DFT results

r2SCAN+rVV10//rev-vdW-DF2 predicts that MoBr4(g) + 4/3 NH3(g) → Mo(s) + 2/3 N2(g) + 4 HBr(g) (remark: this method missed its lab check, putting depositions too far uphill) has a ΔE_elec of reaction of 2.55 eV, a Gibbs free energy of reaction at 200 °C and 1 bar partial pressure of each gas of 0.77 eV, a Gibbs free energy of reaction at 300 °C and 1 bar partial pressure of each gas of 0.49 eV and a Gibbs free energy of reaction at 400 °C and 1 bar partial pressure of each gas of 0.21 eV.
RPBE//rev-vdW-DF2 predicts that the reaction Ru(EtCp)(dmpd)(g) + 28 O3(g) → Ru(s) + 14 CO2(g) + 10 H2(g) + 28 O2(g) (dmpd: 2,4-dimethylpentadienyl) (remark: this method missed its lab check, putting depositions too far uphill) has a ΔE_elec of reaction of -95.42 eV, a Gibbs free energy of reaction at 200 °C and 1 bar partial pressure of each gas of -111.61 eV, a Gibbs free energy of reaction at 300 °C and 1 bar partial pressure of each gas of -114.71 eV and a Gibbs free energy of reaction at 400 °C and 1 bar partial pressure of each gas of -117.78 eV.
r2SCAN+rVV10//rev-vdW-DF2 gives the reaction Rh(C2H4)2Cp(g) + 18 H2O(g) → Rh(s) + 9 CO2(g) + 49/2 H2(g) (remark: this method missed its lab check, putting depositions too far uphill) a ΔE_elec of reaction of 9.41 eV, a Gibbs free energy of reaction at 200 °C and 1 bar partial pressure of each gas of -2.11 eV, a Gibbs free energy of reaction at 300 °C and 1 bar partial pressure of each gas of -3.62 eV and a Gibbs free energy of reaction at 400 °C and 1 bar partial pressure of each gas of -5.20 eV.